Ba2GaInO5 (Cm) was studied in SCAN (remark: doubtful: it includes the strain energy of another functional's geometry), where its mixing energy relative to Ba2In2O5 and Ba2Ga2O5 in the C2/m structure equals 16.94 meV/atom.